Calculated properties

With rev-vdW-DF2, we obtain for CH₃Cl/θ-CuAl₂(001) (Al-terminated) (remark: this method missed its lab check on binding energies) a ΔG of adsorption at 200 °C and a pressure of 10 Pa, harmonic adsorbate model of 0.70 eV, a ΔG of adsorption at 300 °C and a pressure of 10 Pa, harmonic adsorbate model of 0.90 eV and a ΔG of adsorption at 400 °C and a pressure of 10 Pa, harmonic adsorbate model of 1.09 eV.
Calculations on an O atom (neighbours Zn at 1.87 Å (which has 4 O), Zn at 1.92 Å (4 O), In at 2.12 Å (5 O); 3.22 Å from the defect) at an O vacancy (charge +2; the missing O was bonded to 1 In, 1 Ga and 2 Zn; nearest metals Zn at 2.4 Å, Zn at 2.4 Å, Ga at 2.6 Å, Zn at 3.3 Å and Ga at 3.4 Å) in amorphous 1:1:2 indium-gallium-zinc oxide with r2SCAN ΔSCF (remark: not checked against measurements; a learned potential made the glass; includes a lasting rearrangement of the glass; without the cell's charged background, about 0.2 eV higher per unit of positive charge) yield a core-electron binding energy shift ΔCEBE of O 1s from the O mean in the defect-free film of -0.94 eV.
With rev-vdW-DF2, we obtain for the step in which adsorbed WOCl₄ and adsorbed Si react to give adsorbed WOCl₃ and adsorbed SiCl on W(110) (remark: this method missed its lab check; the barrier may be far too high, as the path may not begin at the reactant's lowest pose) an activation energy relative to the separately adsorbed reactants of 0.77 eV.
Calculations on the step along the [01-1] direction, of the type produced by an offcut toward (111), on the (211)-oriented surface of Mo (space group Im-3m) (one atomic layer in height, derived from (855) without reconstruction, steps separated by terraces of width 11.7 Å) with PBEsol (remark: rough, as it depends on the slab's thickness; such dipoles came out smaller than the few measured ones) yield a step dipole per period along the edge (positive values lower the work function) of 0.107 D.
With RPBE//r2SCAN+rVV10, we obtain for a neutral Ge atom on Si's site in clean antimony-terminated silicon (001) surface, 2×1 (2.36 nm² supercell) (remark: r2SCAN+rVV10 missed its lab check) a segregation energy to the 2nd atomic layer from the 9th (negative = energetically favored) of -0.06 eV, an E_seg(9→3), inter-row site, negative = favourable of -0.04 eV, a ΔE(9→4) between dimer rows, negative when favorable of -0.04 eV, an energy of the atom in the fourth layer under a dimer row relative to the ninth layer of 0.03 eV and an E_seg(9→6), negative = favourable of 0.00 eV.
With r2SCAN+rVV10//rev-vdW-DF2, we obtain for SiH3OC(CH3)(CHC(CH3)(O)) adsorbed on Sc/Si-terminated ScSi(010) (axes c < a < b) (remark: the same calculation in rev-vdW-DF2 missed its lab check on binding energies; the program warned about an electronic state; a lower, chelated state may have been missed) a ΔG of adsorption at 200 °C and a pressure of 10 Pa, harmonic adsorbate model of -2.15 eV, a ΔG of adsorption at 300 °C and a pressure of 10 Pa, harmonic adsorbate model of -1.82 eV and a ΔG of adsorption at 400 °C and a pressure of 10 Pa, harmonic adsorbate model of -1.50 eV.
Calculations on an O atom (bonded to 3 In at 2.05 to 2.15 Å) in amorphous 10:1:1 indium-gallium-zinc oxide (undefected host, quenched structure no. 2) with r2SCAN with semicore states (remark: such values missed their lab check; a learned potential made the glass) yield a ¹⁷O quadrupole coupling constant (C_Q) of 4.83 MHz.
With r2SCAN+rVV10, we obtain for the reaction O-H* + MoOCl4 → O-MoOCl3* + HCl at a full inhibitor layer of acetic acid (bound by AcOH + OH* → C2H3O2* + H2O; 5.4 per nm²) on a-Al₂O₃ (7.2 OH/nm²) (surface cell area 1.11 nm²) (remark: one patch of a glass that a learned potential made; the reference layer relaxed to a lower form; the slab has a lower form) a transition-state Bader charge of the reacting O atom of -1.27 e, a transition-state Bader charge of the reacting H atom of 0.51 e, a transition-state Bader charge of the reacting Mo atom of 2.52 e and a transition-state Bader charge of the reacting Cl atom of -0.59 e.
With RPBE, we obtain for regular In-O bond near the a-Al₂O₃/a-In₃GaZn₂O₈ interface (1.7 Å into the amorphous In3GaZn2O8 from interface 1, total charge 0, reaction: among the atoms of In-O + HF, a step that breaks In-O, Zn-O, O-Al and O-H and forms Ga-F, In-O, In-O and O-H) (remark: one path at one site in one model; a more direct path may be much lower; not checked against measurements) a forward activation energy of 1.00 eV and an activation energy of the reverse reaction of 1.67 eV.
With rev-vdW-DF2, we obtain for the splitting of an adsorbed O₂ molecule into 2 O adatoms on O-precovered Rh(211), initial O coverage 16.9 nm⁻² (supercell area of 1.07 nm²) (remark: this method missed its lab check on clean surfaces' barriers; the layer has a lower arrangement that the search missed; the surface itself rearranges; may include a further rebuilding of the surface; the layer is metastable; any barrier to entering the layer is left out) an apparent activation barrier, referenced to the gas-phase reactant of -1.17 eV.
Calculations on Cl on O's site in amorphous Ga-Zn oxide (Ga:Zn = 5:1) (at an O site originally bonded to Ga at 1.83 Å, Ga at 1.84 Å, Ga at 1.92 Å) with HSE06 (remark: a learned potential made the glass; not checked against measurements; one site in one model) yield a reaction energy Er for occupying the vacant O site from ½Cl₂ (charge state going from 0 to +1, electron chemical potential at the CBM, negative if downhill) of 0.40 eV and a reaction energy Er for occupying the vacant O site from ½Cl₂ (charge state going from +2 to +1, electron chemical potential at the CBM, negative if downhill) of -2.12 eV.
With HSE06 on r2SCAN geometries, we obtain for a Zn atom (neighbours O at 1.84, 1.98 and 2.02 Å; nearest metal Ga at 2.76 Å; 1.71 Å from the defect) at an O vacancy (charge +1; the missing O was bonded to 1 Ga and 3 Zn; nearest metals Ga at 1.7 Å, Zn at 1.7 Å, Zn at 2.2 Å, Zn at 2.6 Å and Zn at 2.9 Å) in amorphous 1:1:4 indium-gallium-zinc oxide (remark: a learned potential made the glass; this form is never the stable one in HSE06) an atomic s spin population ρs in the PAW sphere of 0.004 electrons, a p-projected spin density integrated over the atomic PAW sphere of 0.029 electrons and a spin-up minus spin-down d occupation in the atom's PAW sphere of 0.025 electrons.
With PBEsol + transition-state theory with r2SCAN vibrations, we obtain for RhSi (space group Pnma) (exactly stoichiometric) (remark: the same calculation in r2SCAN missed its lab check on diffusion in compounds; a lower path may exist) a local Arrhenius slope −kB ∂ln D/∂(1/T) at 300 °C for net-transport, non-tracer D of Si along c of 3.46 eV, a lg D of Si parallel to c at 100 °C, mass-transport diffusivity rather than tracer diffusivity, D in cm² s⁻¹ of -46.7, a lg D of Si parallel to c at 300 °C, mass-transport diffusivity rather than tracer diffusivity, D in cm² s⁻¹ of -30.4 and a lg D of Si parallel to c at 400 °C, mass-transport diffusivity rather than tracer diffusivity, D in cm² s⁻¹ of -25.9.
Calculations on the Al-Zn pair (Al_Ga–Zn_Ga) in GaInO₄Zn (space group P2/m) (Ga and Zn ordered in rows, charge 0, spin 1/2, about Cs symmetry, nucleus: In with 6 O at 2.15 to 2.27 Å, 3.12 Å from the atom with the most spin) with r2SCAN on HSE06 geometries (remark: the isotropic part lacks core polarization) yield an isotropic hyperfine coupling constant a_iso for ¹¹⁵In of -17.5 MHz and an axial component of the ¹¹⁵In hyperfine tensor, (A∥ − a_iso)/2 of -0.45 MHz.
Calculations on Al(N(CH₃)₂)2Cl → Al(N(CH₃)₂)Cl + N(CH₃)₂ (all species adsorbed, Al₃Ta(110), Al termination) with RPBE//rev-vdW-DF2 yield a reaction barrier measured from the adsorbed reactant of 0.96 eV and an apparent activation barrier, referenced to the gas-phase reactant of -0.60 eV.
Calculations on the gas-phase dissociation CoCl2(PMe3)⁻ → CoCl(PMe3)⁻ + Cl with ωB97M-V//ωB97X-D3(BJ) (remark: not checked against measurements; a ground state's spin is unsure) yield a dissociation energy at 0 K of 5.03 eV.
With LAK + Boltzmann transport with a constant mean free path, we obtain for Ag₃Pt (space group Pm-3m) (r2SCAN-optimized geometry) (remark: the same calculation in r2SCAN missed its lab check) an initial slope dρ_H/dB of the ordinary Hall resistivity at 295 K (negative if electron-like) of -0.595 ×10⁻¹⁰ m³/C.
Calculations on the gas-phase protolysis SiH2Cl2 + (CH3)3CNH2 → SiHCl2NHC(CH3)3 + H2 with r2SCAN-D4//ωB97X-D3(BJ) yield a ΔH_rxn at 298 K of -69.2 kJ mol⁻¹.
Calculations on an O atom (bonded to 3 Ga; 3.94 Å from the defect) at an O vacancy (charge +2; the missing O was bonded to 4 Ga; nearest metals Ga at 2.2 Å, Ga at 2.2 Å, Ga at 2.5 Å, Ga at 2.7 Å and Ga at 3.5 Å) in amorphous In-Ga oxide (In:Ga = 1:5) with r2SCAN (remark: such values missed their lab check; a learned potential made the glass) yield a ¹⁷O quadrupole coupling constant (C_Q) of 4.50 MHz and a ηQ of 0.54.
Calculations on a Si atom (bonded to N and 3 C; one of 2 alike) of gaseous (bis(trimethylsilyl)amido)diethylindium (InEt2(hmds)) (molecule in isolation) with r2SCAN on r2SCAN+rVV10 geometries yield a Bader charge on Si in the ground state of 2.87 e and a final-state Bader charge of Si, including the core-hole charge of 2.22 e.
Calculations on O-site C (C_O) in α-quartz O₂Si (space group P3₂21) (charge 0, spin 1, about C1 symmetry, nucleus: O with 2 Si at 1.60 to 1.61 Å, 2.77 Å from the atom with the most spin) with HSE06 yield a ¹⁷O Fermi contact term of -5.33 MHz, an anisotropic ¹⁷O hyperfine coupling constant b (A∥ = a + 2b) of -1.63 MHz, an e²qQ/h for ¹⁷O of -5.03 MHz, a quadrupolar asymmetry parameter ηQ of 0.25, a spin-up minus spin-down electron count in the atom's Voronoi cell of 0.023 electrons and a s contribution to the site's PAW-sphere spin magnetisation of 0.001 electrons.
Calculations on B₂H₆ on amorphous HfO₂ with 6.7 OH/nm² (intact molecule, surface coverage 0.84 nm^-2) with HSE06-D3//r2SCAN+rVV10 (remark: not checked against measurements; one small patch, and a learned potential made the glass) yield an adsorption energy, defined as E(adsorbate/surface) − E(surface) − E(free adsorbate) of -0.64 eV.
Calculations on the reaction Rh(Cp)* + H* → Rh* + CpH* on Al/Rh-terminated RhAl(110) with r2SCAN+rVV10//rev-vdW-DF2 (remark: the same calculation in rev-vdW-DF2 missed its lab check; the saddle has no imaginary mode on a rigid slab; the saddle is only one stage's, and another may be higher; DFT didn't follow the whole path) yield an activation energy relative to the separately adsorbed reactants of 2.04 eV.
With r2SCAN-D4//ωB97X-D3(BJ), we obtain for the gas-phase dissociative electron attachment e⁻ + ZnMe(OCH2CF3) → ZnMe⁻ + OCH2CF3 (remark: not checked against measurements) a 0 K thermochemical threshold energy of 3.09 eV.
Calculations on the gas-phase reaction HF + Si(OSiH3)3 → H + SiF(OSiH3)3 (second reactant: a molecular model of an E′ centre, which is a threefold Si with an unpaired electron; surface modeled: silica) with ωB97X-D3(BJ) yield a ΔS‡(298 K, 1 bar) relative to separated reactants on the doublet surface of -162.9 J/(mol K) and a zero-point energy correction to the activation enthalpy from separated reactants (doublet pathway) of -1.5 kJ mol⁻¹.
Calculations on a vacancy on the Ni sublattice (V_Ni) in NiSi (space group Pnma) with PBEsol + dilute-defect thermodynamics with r2SCAN vibrations (remark: the same calculation in r2SCAN missed its lab check on diffusion in compounds) yield a log10 of the equilibrium defect concentration per lattice site at 400 °C in the stoichiometric crystal of -8.9, a log10 of the equilibrium defect concentration per lattice site at 400 °C with 0.2 at.% excess Ni of -14.2 and a log10 of the equilibrium defect concentration per lattice site at 400 °C with 0.2 at.% excess Si of -2.8.
With rev-vdW-DF2//r2SCAN+rVV10, we obtain for the reaction SiHCl3(g) → SiHCl2* + Cl* (dissociative adsorption; the two halves go to the two atoms of one dimer) at whichever two nearby dimer atoms give the lowest path (bare Ge and bare Ge) on clean Si(001)-2×1, with its top two layers of Ge (2.36 nm² cell) (remark: r2SCAN+rVV10 missed its lab check on barriers) an activation energy with respect to the adsorbed reactant of 0.45 eV, a TS energy vs. separated reactants of 0.08 eV, a reverse reaction barrier of 1.46 eV and an overall activation energy, largest rise from any state to a later one of 0.45 eV.
Calculations on vacancy-compensated Y-doped Hf₀.₅Zr₀.₅O₂ (monoclinic, P21/c) with 12.5% Y on cation sites and 3.12% vacancies on O sites (unstressed, disorder represented by a single Hf₁₄Zr₁₄Y₄O₆₂ quasirandom cell) with r2SCAN+rVV10 yield a mass density of 7.529 g/cm³ and an effective polar phonon frequency of 338 1/cm.
With RPBE, we obtain for interstitial O at the coincidence interface of Pnma NiSi(010) with Ta-terminated WC-type TaN(0001) (areal solute density 1/1.42 nm⁻², commensurate 5:19 surface cells, θ = 7.4°, ε(TaN) = 3.5%, -3%) (remark: the same calculation in r2SCAN missed its lab check; an idealized interface, with no sites tried inside the TaN; the conductor would break within itself first) a solute-induced change in the work of separation per solute atom in the Rice-Wang model, solute on the TaN side after fracture (negative = embrittling) of -2.46 eV.
With DD-r2SCAN, we obtain for the C–vacancy pair (C_Si–V_Si) in c-Si (ground-state configuration in each charge state) (remark: the spin is unsure) a (+/0) CTL above the VBM of 0.18 eV, a pressure derivative of the (+1/0) level position above the valence-band maximum of -32 meV/GPa and a pressure coefficient of the energy separation from the (+1/0) level up to the CBM of 15 meV/GPa.
With ωB97M-V//ωB97X-D3(BJ), we obtain for gaseous Mo(CO)(N2) (name: carbonyl(dinitrogen)molybdenum) (remark: not checked against measurements; a ground state's spin is unsure) an adiabatic ionization potential of 6.04 eV and an E(neutral) − E(anion) with both at the neutral equilibrium geometry of 0.62 eV.
Calculations on Pca2_1 ZrO₂:(La,Ti) with 6.25% La and 3.12% Ti on the cation sublattice and 1.56% charge-compensating V_O on the O sublattice (cell relaxed to zero stress, single Zr₂₉La₂TiO₆₃ SQS, lowest-energy polarization inversion path found with no imposed uniformity, 32 f.u.) with r2SCAN+rVV10 (remark: not checked against measurements) yield a polarization switching barrier of 14.4 meV per formula unit.